Computed values

| crystal | space group | lab value | method | remark | energy of formation [eV/atom] |
|---|---|---|---|---|---|
| CoFe₇B₄ (cobalt iron boride) | #35 | - | revPBE | doubtful: it includes the strain energy of another functional's geometry | -0.26 |
| lutetium orthoaluminate | #12 | - | DFT-PBE | - | -3.12 |
| Ni-W compound NiW₃ | #225 | - | DFT-PBEsol | - | 0.26 |
| In₂NP | #156 | - | DFT-PBEsol | - | 0.05 |
| SrSn₂O₃ (strontium tin oxide) | #11 | - | PBE+D3(BJ) | doubtful: it includes the strain energy of another functional's geometry | -1.78 |
| Zn₃Hg₂SeTe₄ | #44 | - | DFT (LDA) | - | -0.30 |
| La7Mn2Zn | P4/mbm | - | DFT-PBE | - | 0.07 |
| Hf3AlC2 MAX phase | P63/mmc | - | DFT-PBEsol | - | -0.87 |
| Cd₂HgTe₃ (cadmium mercury telluride) | #119 | - | DFT-r2SCAN | doubtful: it includes the strain energy of another functional's geometry | -0.43 |
| NaSbSe2 | P2/c | - | DFT-r2SCAN | doubtful: it includes the strain energy of another functional's geometry | -0.75 |
| Cs2TaNbO6 | Pmm2 | - | DFT-PBE | - | -2.54 |
| barium dihydride | #225 | BaH2 (α, PbCl2 type, Pnma): formation enthalpy = -172 kJ/mol (298 K) | DFT (LDA) | doubtful: it includes the strain energy of another functional's geometry | -0.58 |
| Zr₄S₃Se₅ | #156 | - | PBE+D3(BJ) | - | -1.31 |
| SbBN₂ | #59 | - | PET-OMat-S (machine-learned potential) | doubtful: it includes the strain energy of another functional's geometry | 0.19 |
| ZrSn₃O₈ (zirconium tin oxide) | #156 | - | DFT-r2SCAN | doubtful: it includes the strain energy of another functional's geometry | -1.88 |
| HfLuNO₂ | #51 | - | DFT-PBEsol | - | -2.53 |
| Co-Pd compound CoPd | #194 | - | DFT-PBEsol | - | 0.11 |
| Al₄Ta₃C₆ (aluminum tantalum carbide) | #166 | - | PET-OMAD-S (machine-learned potential) | - | -0.33 |
| chalcopyrite silver selenogallate | - | formation enthalpy = -239.4 kJ/mol (298 K, EMF) | DFT-r2SCAN | doubtful: it includes the strain energy of another functional's geometry | -0.53 |
| YGe₂SbTe₅ | #156 | - | rVV10 | - | -0.46 |
| NbMoS4 | P-6m2 | - | rev-vdW-DF2 | - | -1.17 |
| Mn2CoNiSb2 | R3m | - | PW91 | doubtful: it includes the strain energy of another functional's geometry | -0.05 |
| Ti₂SiGe | #47 | - | DFT-r2SCAN | - | -0.49 |
| W₂SeTe₃ | #156 | - | PET-OMat-S (machine-learned potential) | doubtful: it includes the strain energy of another functional's geometry | -0.17 |
| WTaS₂Se₂ | #187 | - | PBE+D3(BJ) | - | -0.88 |
| YMnGe (yttrium manganese germanide) | #62 | - | DFT-PBE | - | -0.54 |
| WSSe | #160 | - | PET-OMAD-S (machine-learned potential) | doubtful: it includes the strain energy of another functional's geometry | -0.74 |
| SiSn | P63/mmc | - | rSCAN | doubtful: it includes the strain energy of another functional's geometry | 0.51 |
| SnGe₃Si₈ | #156 | - | DFT-PBEsol | doubtful: it includes the strain energy of another functional's geometry | 0.07 |
| Zn₃Te₂S | #36 | - | DFT-r2SCAN | - | -0.67 |
| NbSiC₂ | #186 | - | DFT-r2SCAN | doubtful: it includes the strain energy of another functional's geometry | 0.03 |
| In₈TeSSe₆ | #160 | - | PET-OMat-S+D3(BJ) (machine-learned potential) | - | -0.47 |